Simulation summary

We ran LDA on triclinic Ca$_{2}$As$_{3}$PN$_{8}$ (P1) (remark: doubtful: it includes the strain energy of another functional's geometry) and found that its enthalpy of mixing ΔH$_{mix}$ from the Cc end members CaP$_{2}$N$_{4}$ and CaAs$_{2}$N$_{4}$ is 13.66 meV atom⁻¹.